## CaRhSb2 [P4/nmm]
r2SCAN results
remark: doubtful
electronic DOS in a window of about ±0.2 eV centered on the Fermi energy: 0.686 states/eV per atom

## ZrYGe(100) slab [P4/nmm, #129], 8.3 Å thick
r2SCAN results
electronic DOS in a window of about ±0.2 eV centered on the Fermi energy: 0.982 states/eV per atom

## FeLaSi2(100) slab [Cmcm, #63], 10.3 Å thick
optB88-vdW results
electronic DOS in a window of about ±0.2 eV centered on the Fermi energy: 0.784 states/eV per atom
spin polarization P close to the Fermi level: -24.56 %
maximum site-projected spin moment: 1.791 μ_B

## Zn5Pd2(100) slab [P4/mbm, #127], 13.1 Å thick
OFR2 results
electronic DOS in a window of about ±0.2 eV centered on the Fermi energy: 0.376 states/eV per atom

## CrB-type vanadium monoboride(100) slab, 6.0 Å thick
SCAN+rVV10 results
electronic DOS in a window of about ±0.2 eV centered on the Fermi energy: 0.775 states/eV per atom

## PdSr2Ba(001) slab [Cmcm, #63], 10.4 Å thick
WC results
electronic DOS in a window of about ±0.2 eV centered on the Fermi energy: 0.874 states/eV per atom

## Au2GeBi2(110) slab [P-1, #2], 7.7 Å thick
LDA results
electronic DOS in a window of about ±0.2 eV centered on the Fermi energy: 0.400 states/eV per atom

## PtCo4Rh2 [R3m, #160]
r2SCAN results
electronic DOS in a window of about ±0.2 eV centered on the Fermi energy: 0.955 states/eV per atom
spin polarization P close to the Fermi level: -60.90 %
maximum site-projected spin moment: 2.116 μ_B

## Al2Fe3B2(100) slab [Cmmm, #65], 5.8 Å thick
HSE12 results
electronic DOS in a window of about ±0.2 eV centered on the Fermi energy: 0.209 states/eV per atom
spin polarization P close to the Fermi level: 8.38 %
maximum site-projected spin moment: 2.867 μ_B

## Nb2Ta8Zr, (001)-oriented film, roughly 7 angstroms thick, using the ordered phase's crystallographic axes
HISS results
electronic DOS in a window of about ±0.2 eV centered on the Fermi energy: 0.787 states/eV per atom

## GaCu4Te5(11-20) slab [R3m, #160], 4.2 Å thick
optB88-vdW results
remark: doubtful
electronic DOS in a window of about ±0.2 eV centered on the Fermi energy: 0.588 states/eV per atom

## MoTi5(110) slab [P-1, #2], 7.9 Å thick
r2SCAN results
electronic DOS in a window of about ±0.2 eV centered on the Fermi energy: 1.466 states/eV per atom

## FeWBaP2(100) slab [I-4m2, #119], 3.8 Å thick
PBEsol+SOC results
electronic DOS in a window of about ±0.2 eV centered on the Fermi energy: 0.629 states/eV per atom
maximum site-projected spin moment: 1.953 μ_B
magnitude of the largest atomic orbital magnetic moment: 0.091 μ_B

## CuNi6Fe5(010) slab [Cmmm, #65], 15.8 Å thick
r2SCAN results
electronic DOS in a window of about ±0.2 eV centered on the Fermi energy: 0.659 states/eV per atom
spin polarization P close to the Fermi level: -55.87 %
maximum site-projected spin moment: 3.306 μ_B

## CoZrGe(100) slab [P4/nmm, #129], 5.7 Å thick
WC results
electronic DOS in a window of about ±0.2 eV centered on the Fermi energy: 0.722 states/eV per atom

## Nb3Se2 [I4/mmm, #139], two-dimensional crystal, 3 layers thick
optB88-vdW results
electronic DOS in a window of about ±0.2 eV centered on the Fermi energy: 0.381 states/eV per atom